Simulation summary

Ta-Co-Cu compound TaCo4Cu in F-43m, neutral Va_Co center, supercell size: 24 atoms, reference: pure elements by HSE06 (remark: doubtful: it includes the strain energy of another functional's geometry) => formation energy 0.42 eV